Calculations on C6H6BNO4 in P21/c with r²SCAN+rVV10 yield a first-neighbor distance r(H–O) of 0.97 Å, a first-neighbor distance r(C–H) of 1.08 Å, a first-neighbor distance r(O–N) of 1.22 Å, a first-neighbor distance r(B–O) of 1.35 Å and a shortest C–C bond length of 1.39 Å.
Calculations on MgNiAu2O6 in C2/c with r²SCAN+U yield a first-neighbor distance r(Au–O) of 1.91 Å, a first-neighbor distance r(Ni–O) of 1.92 Å and a first-neighbor distance r(Mg–O) of 2.00 Å.
Calculations on InGa3Al in C2/m with r2SCAN yield a first-neighbor distance r(Ga–Al) of 2.60 Å, a shortest Ga–Ga bond length of 2.68 Å and a first-neighbor distance r(In–Ga) of 2.95 Å.
With r2SCAN, we obtain for SrTiIr2Al in I-4m2 a first-neighbor distance r(Ir–Al) of 2.55 Å, a first-neighbor distance r(Ti–Ir) of 2.55 Å and a first-neighbor distance r(Sr–Ir) of 3.24 Å.